We ran PW91 on wurtzite aluminum monophosphide in P63mc, #186 and found that its computed band gap is 1.97 eV. Measurements on AlP (F-43m) find a band gap of 2.52 eV.

We ran PET-OMat-S+D3(BJ) (machine-learned potential) on Ti3HfN4Cl4 in Cmm2, #35 and found that its formation energy is -1.80 eV per atom.

We ran DFT (PBE) on a sheet of Cd2SSe and found that its computed smallest direct gap is 1.789 eV.

When CdCaF4 in P4/nmm, #129 is calculated with r2SCAN+D3(BJ) (remark: doubtful: it includes the strain energy of another functional's geometry), the formation energy is -3.10 eV per atom.

When InGaAl2S5O in P1 (+3% biaxial strain in the (001) plane, other dimensions held) is calculated with DFT (PBEsol), the mean distance to the nearest neighbour is 2.172 Å, the shortest distance from In to its first shell of neighbours is 2.081 Å and the longest distance from In to its first shell of neighbours is 2.741 Å.

When Ga3B3N4Sb2 in P-6m2, #187 is calculated with rev-vdW-DF2, the volume is 17.3 Å³ per atom.

When Ni2FeMoP2 in Amm2, #38 (+2% biaxial strain in the (001) plane) is calculated with DFT (PBE), the density of states within about 0.4 eV of the Fermi level is 0.625 states/eV per atom, the spin polarisation near the Fermi level is -31.55 % and the largest spin moment on one atom is 2.125 μB.

When Hf2CSn MAX phase is calculated with DFT-LDA, the density of states within about 0.2 eV of the Fermi level is 0.350 states/eV per atom.

When Ge4S5TeSe2 in Cm is calculated with DFT (PBE), the density of states within about 0.4 eV of the Fermi level is 0.302 states/eV per atom.

We ran PBE0@PBE on Mo3WS3Te5 in Pm, #6 (at 4 GPa) and found that its computed smallest direct gap is 1.995 eV.

We ran DFT (PBE) on nickel thioindate in Fd-3m, #227 (remark: not the ground state) and found that its density of states within about 0.4 eV of the Fermi level is 0.603 states/eV per atom, its spin polarisation near the Fermi level is -39.13 % and its largest spin moment on one atom is 1.010 μB.

We ran PBE+D3(BJ) on Sb2O2BrI in P4mm, #99 and found that its density is 6.261 g/cm³, its mean distance to the nearest neighbour is 2.580 Å, its lattice constant a is 3.846 Å, its lattice constant c is 8.648 Å and its mean distance from the Sb site to its 4 nearest neighbours is 2.272 Å.

When SnHfSi2O8 in I-4m2, #119 is calculated with MACE-MPA-0 (machine-learned potential), the volume is 11.0 Å³ per atom.

We ran DFT (PBE) on AlAuCuPd in F-43m, #216 (at 5 GPa) and found that its computed band gap is 0.00 eV.

When Nb2HfPb3O9 in Cmmm, #65 (-1% biaxial strain in the (001) plane) is calculated with DFT (PBEsol), the density of states within about 0.4 eV of the Fermi level is 0.305 states/eV per atom, the energy relative to the unstrained cell is 3.603 meV/atom and the mean in-plane stress, positive in tension is -4.159 GPa.

We ran DFT (PBE) on SnNaIBr2 in P4/mmm, #123 and found that its density is 3.373 g/cm³, its mean distance to the nearest neighbour is 3.186 Å, its lattice constant a is 5.794 Å, its lattice constant c is 6.284 Å and its mean distance from the I site to its 2 nearest neighbours is 3.142 Å.

We ran DFT (PBE) on Al4ZrBaGe4 in P2/m, #10 (-1% biaxial strain in the (001) plane) and found that its volume is 22.0 Å³ per atom.

When ilmenite-type zinc metasilicate is calculated with DFT (PBE), the mean electron effective mass is 0.33 electron masses.

We ran DFT (PBE) on Co5Pd3 in P-6m2 (+1% uniaxial strain along [0001], other dimensions held) and found that its density of states within about 0.2 eV of the Fermi level is 1.094 states/eV per atom, its spin polarisation near the Fermi level is -57.49 %, its largest spin moment on one atom is 1.859 μB, its energy relative to the unstrained cell is 1.234 meV/atom and its uniaxial stress, positive in tension is 3.105 GPa.

We ran DFT-LDA on NbHfN2 in P4/mmm, #123 and found that its bulk modulus is 328 GPa.

When ilmenite-type zinc tin trioxide is calculated with DFT (PBEsol) (remark: doubtful), the volume is 11.4 Å³ per atom.

We ran LDA (VWN) on a sheet of PtSe2 (+0.5% uniaxial strain in its plane, at right angles to a shortest lattice vector) (remark: doubtful) and found that its mean electron effective mass is 0.28 electron masses.

When Cd3BeS2Se2 in P3m1, #156 (-0.5% biaxial strain in the (11-20) plane) is calculated with DFT (PBE), the hole mass (harmonic mean over directions) is 0.379 m_e.

We ran DFT (PBE) on Mo2WTa in P2/m, #10 (-2% biaxial strain in the (001) plane) and found that its density of states within about 0.2 eV of the Fermi level is 0.432 states/eV per atom, its mean Fermi velocity is 7.360 10⁵ m/s, its energy relative to the unstrained cell is 17.52 meV/atom and its mean in-plane stress, positive in tension is -8.504 GPa.

We ran DFT (PBEsol) on monoclinic yttrium orthoniobate (+0.75% uniaxial strain along [001]) and found that its hole mass (harmonic mean over directions) is 1.752 m_e, its energy relative to the unstrained cell is 0.461 meV/atom and its uniaxial stress, positive in tension is 1.692 GPa.

We ran DFT (PBE) on Y2BeP2S in P-6m2, #187 and found that its mean electron effective mass is 0.60 electron masses.

When Ta2TiVC4 in P2/m (+1% biaxial strain in the (001) plane) is calculated with DFT (PBEsol), the volume is 10.3 Å³ per atom.

We ran MACE-MPA-0 (machine-learned potential) on cubic barium metastannate (started as Amm2) and found that its formation energy is -2.33 eV per atom.

When MgCd2ZnO4 in Pm is calculated with PBE+D4, the hole mass (harmonic mean over directions) is 0.399 m_e.

We ran revTPSS on Ga6N3P2As in P3m1, #156 (-1.2% biaxial strain in the (0001) plane) and found that its density of states within about 0.4 eV of the Fermi level is 0.079 states/eV per atom.

We ran DFT (PBEsol) on CdZn4SSe4 in Imm2 (+3.6% shear strain between [001] and [100]) and found that its computed band gap is 1.06 eV.

We ran MACE-MPA-0 (machine-learned potential) on antiperovskite Sc3InN in Pm-3m and found that its bulk modulus is 101 GPa.